Relaxed structures from a DFT study of EtOH adsorbed on Ge(100)-(2×1), with one SH and one H on each dimer, and every SH on the same side of the row

They can include metastable forms and reference structures, such as a clean host or a free molecule. Learned potentials proposed many of the starting structures, and made any amorphous part.

A slab (C2Ge56H30OS4), relaxed in r2SCAN+rVV10 with the first 32 atoms held:
93
Lattice="11.3135 0 0 0 11.3135 0 0 0 33" pbc="T T F"
H 3.677 0.849 5.008
H 9.332 0.846 5.002
H 4.809 1.98 5.006
H 10.468 1.982 5.001
H 0.847 3.673 5.001
H 6.505 3.678 5.008
H 1.982 4.81 5.002
H 7.637 4.81 5.006
H 3.675 6.502 5
H 9.333 6.506 5.008
H 4.812 7.638 5.001
H 10.465 7.64 5.005
H 0.85 9.334 5.009
H 6.503 9.33 5.001
H 1.98 10.467 5.006
H 7.641 10.466 5
Ge 2.828 0 5.938
Ge 8.485 0 5.938
Ge 0 2.828 5.938
Ge 5.657 2.828 5.938
Ge 2.828 5.657 5.938
Ge 8.485 5.657 5.938
Ge 0 8.485 5.938
Ge 5.657 8.485 5.938
Ge 1.414 1.414 7.353
Ge 7.071 1.414 7.353
Ge 4.243 4.243 7.353
Ge 9.899 4.243 7.353
Ge 1.414 7.071 7.353
Ge 7.071 7.071 7.353
Ge 4.243 9.899 7.353
Ge 9.899 9.899 7.353
Ge 11.295 0.021 8.761
Ge 2.808 2.848 8.76
Ge 8.507 2.808 8.757
Ge 0.022 5.635 8.758
Ge 5.634 5.683 8.76
Ge 2.848 8.467 8.759
Ge 8.461 8.506 8.759
Ge 5.676 11.292 8.758
Ge 4.241 1.41 10.089
Ge 7.073 4.247 10.082
Ge 9.899 7.071 10.084
Ge 1.419 9.903 10.095
Ge 9.9 1.415 10.25
Ge 1.416 4.243 10.25
Ge 4.239 7.076 10.254
Ge 7.062 9.892 10.251
Ge 5.662 2.829 11.44
Ge 0.003 8.48 11.449
Ge 8.494 5.652 11.453
Ge 2.848 11.299 11.469
Ge 8.473 0.001 11.694
Ge 0.003 2.83 11.708
Ge 2.824 5.663 11.71
Ge 5.642 8.491 11.725
Ge 1.499 1.34 12.995
Ge 6.987 1.485 12.989
Ge 4.325 4.172 12.988
Ge 9.83 4.316 13.011
Ge 7.139 6.987 12.998
Ge 1.336 7.153 13.012
Ge 9.971 9.834 12.983
Ge 4.168 9.975 13.06
Ge 9.028 7.947 14.229
Ge 0.526 10.79 14.247
Ge 5.138 0.546 14.278
Ge 3.357 2.319 14.258
Ge 7.982 3.316 14.253
Ge 6.226 5.088 14.254
Ge 10.801 6.17 14.276
Ge 2.287 9.008 14.287
H 5.558 0.238 15.718
H 8.327 2.962 15.707
H 11.143 5.831 15.734
H 2.556 8.632 15.747
H 5.423 6.801 16.186
O 5.199 8.697 16.212
H 6.134 8.964 16.188
S 11.303 0.201 16.301
S 2.686 2.95 16.301
S 8.508 8.637 16.331
H 3.675 3.86 16.44
S 5.846 5.525 16.424
H 8.102 7.415 16.737
H 10.745 10.348 16.682
H 3.679 10.622 17.371
H 3.862 8.133 17.623
C 4.755 8.762 17.576
C 4.435 10.172 18.018
H 5.324 10.804 17.997
H 5.508 8.307 18.231
H 4.049 10.166 19.04

A slab (C2Ge56H30OS4), relaxed in r2SCAN+rVV10 with the first 32 atoms held:
93
Lattice="11.3135 0 0 0 11.3135 0 0 0 33" pbc="T T F"
H 3.677 0.849 5.008
H 9.332 0.846 5.002
H 4.809 1.98 5.006
H 10.468 1.982 5.001
H 0.847 3.673 5.001
H 6.505 3.678 5.008
H 1.982 4.81 5.002
H 7.637 4.81 5.006
H 3.675 6.502 5
H 9.333 6.506 5.008
H 4.812 7.638 5.001
H 10.465 7.64 5.005
H 0.85 9.334 5.009
H 6.503 9.33 5.001
H 1.98 10.467 5.006
H 7.641 10.466 5
Ge 2.828 0 5.938
Ge 8.485 0 5.938
Ge 0 2.828 5.938
Ge 5.657 2.828 5.938
Ge 2.828 5.657 5.938
Ge 8.485 5.657 5.938
Ge 0 8.485 5.938
Ge 5.657 8.485 5.938
Ge 1.414 1.414 7.353
Ge 7.071 1.414 7.353
Ge 4.243 4.243 7.353
Ge 9.899 4.243 7.353
Ge 1.414 7.071 7.353
Ge 7.071 7.071 7.353
Ge 4.243 9.899 7.353
Ge 9.899 9.899 7.353
Ge 11.287 0.023 8.761
Ge 8.506 2.807 8.757
Ge 2.811 2.85 8.762
Ge 0.023 5.635 8.757
Ge 5.635 5.675 8.762
Ge 2.848 8.464 8.756
Ge 8.462 8.512 8.76
Ge 5.677 11.294 8.758
Ge 4.249 1.416 10.093
Ge 7.072 4.237 10.091
Ge 9.902 7.075 10.08
Ge 1.414 9.901 10.082
Ge 4.239 7.07 10.25
Ge 9.892 1.417 10.256
Ge 1.415 4.242 10.251
Ge 7.067 9.905 10.255
Ge 8.495 5.655 11.44
Ge 0.011 8.477 11.448
Ge 2.831 11.309 11.445
Ge 5.68 2.809 11.472
Ge 8.469 0.014 11.723
Ge 11.305 2.839 11.706
Ge 2.825 5.659 11.714
Ge 5.642 8.494 11.703
Ge 1.485 1.339 12.983
Ge 4.333 4.167 12.992
Ge 9.816 4.325 13.005
Ge 7.143 6.997 12.974
Ge 1.336 7.149 13.022
Ge 9.975 9.825 12.978
Ge 4.165 9.99 13.007
Ge 6.995 1.489 13.073
Ge 3.349 2.306 14.245
Ge 9.013 7.96 14.233
Ge 0.525 10.788 14.246
Ge 5.117 0.514 14.314
Ge 7.985 3.361 14.306
Ge 6.213 5.126 14.258
Ge 10.784 6.178 14.274
Ge 2.307 9.016 14.268
H 5.426 0.035 15.735
H 8.455 3.062 15.73
H 11.132 5.822 15.728
H 2.668 8.662 15.721
H 5.332 7.026 15.973
H 3.257 4.212 16.18
S 11.288 0.223 16.288
S 2.674 3.001 16.299
S 8.443 8.725 16.271
S 5.673 5.78 16.358
O 5.931 2.62 16.502
H 4.995 2.737 16.735
H 7.902 7.558 16.679
H 10.727 10.375 16.68
H 7.528 1.585 17.193
C 6.574 1.945 17.587
H 5.988 1.064 17.875
H 7.39 3.727 18.478
C 6.79 2.864 18.77
H 5.836 3.228 19.157
H 7.306 2.337 19.576

A slab (C2Ge56H30OS4), relaxed in r2SCAN+rVV10 with the first 32 atoms held:
93
Lattice="11.3135 0 0 0 11.3135 0 0 0 33" pbc="T T F"
H 3.677 0.849 5.008
H 9.332 0.846 5.002
H 4.809 1.98 5.006
H 10.468 1.982 5.001
H 0.847 3.673 5.001
H 6.505 3.678 5.008
H 1.982 4.81 5.002
H 7.637 4.81 5.006
H 3.675 6.502 5
H 9.333 6.506 5.008
H 4.812 7.638 5.001
H 10.465 7.64 5.005
H 0.85 9.334 5.009
H 6.503 9.33 5.001
H 1.98 10.467 5.006
H 7.641 10.466 5
Ge 2.828 0 5.938
Ge 8.485 0 5.938
Ge 0 2.828 5.938
Ge 5.657 2.828 5.938
Ge 2.828 5.657 5.938
Ge 8.485 5.657 5.938
Ge 0 8.485 5.938
Ge 5.657 8.485 5.938
Ge 1.414 1.414 7.353
Ge 7.071 1.414 7.353
Ge 4.243 4.243 7.353
Ge 9.899 4.243 7.353
Ge 1.414 7.071 7.353
Ge 7.071 7.071 7.353
Ge 4.243 9.899 7.353
Ge 9.899 9.899 7.353
Ge 11.294 0.021 8.761
Ge 2.808 2.847 8.76
Ge 8.507 2.807 8.757
Ge 0.021 5.634 8.758
Ge 5.636 5.681 8.761
Ge 2.85 8.466 8.758
Ge 8.459 8.508 8.759
Ge 5.676 11.293 8.759
Ge 4.242 1.413 10.093
Ge 7.072 4.242 10.086
Ge 9.896 7.07 10.081
Ge 1.422 9.905 10.09
Ge 1.414 4.24 10.25
Ge 9.897 1.413 10.251
Ge 4.243 7.076 10.252
Ge 7.063 9.897 10.253
Ge 0.004 8.48 11.438
Ge 5.663 2.827 11.452
Ge 8.492 5.649 11.454
Ge 2.848 11.3 11.468
Ge 8.47 0.005 11.705
Ge -0.001 2.825 11.707
Ge 2.828 5.661 11.701
Ge 5.645 8.495 11.724
Ge 1.497 1.337 12.994
Ge 6.981 1.485 13.014
Ge 4.323 4.176 12.993
Ge 9.825 4.309 13.011
Ge 7.143 6.991 12.998
Ge 1.339 7.15 12.991
Ge 9.979 9.833 12.977
Ge 4.168 9.977 13.059
Ge 9.052 7.935 14.214
Ge 0.535 10.781 14.248
Ge 5.122 0.545 14.299
Ge 3.348 2.324 14.26
Ge 7.973 3.329 14.269
Ge 6.214 5.107 14.266
Ge 10.816 6.16 14.26
Ge 2.291 8.993 14.274
H 8.327 2.98 15.722
H 11.157 5.831 15.72
H 2.581 8.588 15.718
H 5.509 0.24 15.751
H 6.239 8.834 15.956
H 5.335 6.804 16.236
O 5.307 8.803 16.236
S 0.001 0.196 16.3
S 2.668 2.961 16.297
S 8.573 8.625 16.319
H 3.659 3.869 16.44
S 5.826 5.549 16.439
H 8.171 7.408 16.742
H 10.778 10.338 16.694
H 3.414 10.214 17.488
C 5.31 9.196 17.618
H 5.901 10.111 17.732
H 3.298 8.513 17.969
C 3.89 9.423 18.072
H 5.788 8.414 18.222
H 3.879 9.719 19.122
